First-principles data

formula, space group, case, theory, remark, result
YIrZn, Cmcm, "neutral Zn-on-Ir antisite, 36-atom cell", DFT-r2SCAN, -, average outward displacement of the defect's nearest neighbors 0.030 Å; max. displacement of host atoms 0.149 Å
W₂SnS₅Te, "Cm, monoclinic", "nanosheet, 1-layer slab", MS-PBEl, doubtful: it includes the strain energy of another functional's geometry, formation enthalpy -0.3 eV/atom
Pt₃Cu, "C2/m, monoclinic", "neutral missing Pt atom (VPt) (next to 12 Pt), supercell of 36 atoms", DFT-PBEsol, -, density of states within about 0.4 eV of the Fermi energy 1.055 states/eV per atom
LaZn₂GaGe, "P4/nmm, tetragonal", "neutral missing Ga atom (VGa), 40-atom host supercell, chemical potentials taken from the elemental phases", DFT-HSE06, doubtful: it includes the strain energy of another functional's geometry, energy of formation 1.3 eV
Y₃Mn₃S₈, "R-3m, rhombohedral", -, DFT-HSE06, not the ground state, density of states within about 0.4 eV of the Fermi energy 0.134 states/eV per atom; spin polarisation of the electronic states near the Fermi level 100 %; maximum site-projected spin moment 4.378 μB
SrLaIr₂Ge₄(010) slab, "Amm2, orthorhombic", 11.0-Å-thick slab, DFT-r2SCAN, -, calculated band gap E_g 0.0 eV
Ga₄AlAsSb₄(010) slab, "Cm, monoclinic", 8.5-Å-thick slab, DFT-HSE06, -, electron affinity 3.8 eV
MgCuAgI₄, "I-4, tetragonal", -, DFT-r2SCAN, -, electron band mass 0.26 m_e
MoAlN₂, "P3m1, trigonal", -, DFT-HSE06, doubtful: it includes the strain energy of another functional's geometry, formation enthalpy -0.6 eV/atom
La₂Rh₄Ge₃Si, "P-4m2, tetragonal", "neutral Ge antisite on the Si site (GeSi), supercell of 40 atoms", DFT-PBEsol, -, density of states within about 0.4 eV of the Fermi energy 0.607 states/eV per atom
AlB2-type TaB2, P6/mmm, -, DFT-HSE06, -, density of states within about 0.4 eV of the Fermi energy 0.288 states/eV per atom
TiMo₃, "Fm-3m, cubic", "Ta atom occupying a Ti lattice site (TaTi), 1 out of 8", MVS, -, density of states within about 0.4 eV of the Fermi energy 0.769 states/eV per atom
SiAsS, "P-1, triclinic", -, PBE0-1/3, -, calculated band gap E_g 3.3 eV
Fe₉Al₈In₄, "P1, triclinic", -, DFT-HSE06, doubtful: it includes the strain energy of another functional's geometry, "energy of mixing ΔE_mix (reference states: Fe₃Al₄ and Fe₃In₄, both in space group C2/m) 43.05 meV atom⁻¹"
macedonite (lead titanium oxide), -, "Ga atom occupying a Pb lattice site (GaPb), with 25% gallium", DFT-r2SCAN, -, calculated largest spacing between adjacent energy levels near the Fermi level 0.987 eV; calculated HOMO-LUMO gap 0.717 eV
PdCo₂Ge₂(100) slab, "P4/mbm, tetragonal", 10.2-Å-thick slab, PBEsol+DMFT, -, highest long-lived on-site d-electron moment in the paramagnetic (PM) phase 1.009 μB; highest instantaneous on-site magnetic moment of the d electrons 1.639 μB; ratio of the quasiparticle effective mass to the band mass 2.269
Fr2Se, Fm-3m, "(110) surface, 8.9 Å film", DFT-HSE06, -, VBM depth below vacuum 3.5 eV
Sn₃PtS₈, "P2/m, monoclinic", "nanosheet, 2-layer", HSE06+D3, -, calculated minimum direct band gap 2.630 eV
iron indium selenide(101) slab, "I-42m, tetragonal", 10.3-Å-thick slab, r2SCAN+rVV10, -, VBM depth below vacuum 5.2 eV
La₂CoSi(11-20) slab, "R3m, rhombohedral", 10.1-Å-thick slab, DFT-r2SCAN, -, calculated band gap E_g 0.0 eV
CsLiI₂(001) slab, "Immm, orthorhombic", 8.6-Å-thick slab, DFT-PBEsol, -, electron affinity 2.1 eV
Ca4GeTe4S, I4, -, TPSS, -, "orientationally averaged effective hole mass (harmonic average) 0.682 m_e; energy of mixing ΔE_mix (reference states: Ca₄GeS₅ and Ca₄GeTe₅, both in space group I4) 26.12 meV atom⁻¹"
ScPt7, Fm-3m, "neutral Pt vacancy (next to 12 Pt), 32-atom cell, Sc-rich", DFT (LDA), doubtful: it includes the strain energy of another functional's geometry, energy of formation 2.1 eV
Sn₄Ge₄SeTe₇, "P1, triclinic", "neutral Te antisite on the Ge site (TeGe) (site 2 of 4), 32-atom host supercell, chemical potentials taken from the elemental phases", DFT-PBEsol, -, energy of formation 1.0 eV
Ni₃Sb, "I4/mmm, tetragonal", -, DFT-r2SCAN, -, lattice parameter along the a axis 3.675 Å; c lattice constant 14.91 Å
ScInAl(11-20) slab, "P-6m2, hexagonal", 9.3-Å-thick slab, DFT-HSE06, doubtful, density of states within about 0.2 eV of the Fermi energy 0.463 states/eV per atom
LaSc₂Ni, "P4/mmm, tetragonal", "Co atom occupying a Ni lattice site (CoNi), 1 out of 8", AM05, doubtful: it includes the strain energy of another functional's geometry, substitutional energy 0.2 eV
Be₂Hf, "P6/mmm, hexagonal", -, DFT-HSE06, -, density of states within about 0.4 eV of the Fermi energy 0.415 states/eV per atom
GaSe₂, "P-1, triclinic", "nanosheet, 4-layer", HISS, -, VBM depth below vacuum 5.6 eV
TiW7, Im-3m, "Hf substituting for Ti, 1 in 4", MS-B86bl, -, density of states within about 0.4 eV of the Fermi energy 0.437 states/eV per atom
MoPd₃, "I4/mmm, tetragonal", -, OFR2, -, density of states within about 0.2 eV of the Fermi energy 0.755 states/eV per atom; avg. Fermi velocity v_F 3.787 10⁵ m/s
InZnBr₃, "P1, triclinic", "neutral Zn antisite on the In site (ZnIn) (site 2 of 2), 30-atom host supercell, chemical potentials taken from the elemental phases", DFT-PBEsol, -, energy of formation 1.5 eV